Simulation summary

C (space group Fd-3m, cubic), vacancy–beryllium defect pair (V_C–Be_C), charge -3, spin 1/2, about Cs symmetry, nucleus: C with 4 C at 1.54 to 1.56 Å, 2.48 Å from the atom with the most spin, mean of 2 alike; hybrid DFT (HSE06); smallest-magnitude principal value of the ¹³C hyperfine tensor 15.0 MHz; middle principal component of the carbon-13 HFC tensor (ordered by magnitude) 15.2 MHz; largest-magnitude principal value of the ¹³C hyperfine tensor 22.0 MHz; core contribution to A_iso(¹³C) -2.13 MHz
4H-SiC, gold atom occupying a silicon lattice site (Au_Si), 4H polytype, charge -1, spin 1, on the hexagonal site of Si, about Cs symmetry, nucleus: C with 4 Si at 1.87 to 1.89 Å, 4.78 Å from the atom with the most spin, mean of 4 alike; hybrid DFT (HSE06) (remark: the ground state is unsure); smallest-magnitude principal value of the ¹³C hyperfine tensor 5.16 MHz; middle principal component of the carbon-13 HFC tensor (ordered by magnitude) 5.29 MHz; largest-magnitude principal value of the ¹³C hyperfine tensor 11.9 MHz; core contribution to A_iso(¹³C) -2.30 MHz